First-principles data

compound; system; method; remark; defect-induced shift in the C 1s binding energy of the same atom [eV]
model 4 of the polar SiO2/4H-SiC interfaces; "C atom (bonded to 1 N at 1.43 Å and 3 C at 1.64 to 1.69 Å; bonded to the added N; 0.9 Å into the 4H-SiC from the interface at the Si face (0001) of 4H-SiC) at a regular C-C bond with added NH (charge 0; 0.1 Å into the 4H-SiC from the interface at the Si face (0001) of 4H-SiC) in a stack"; HSE06 ΔSCF; "atoms' shifts narrowly missed their lab check; one small model of the interface; a bond of the stack has broken; the named bond stays whole, and another breaks"; 0.89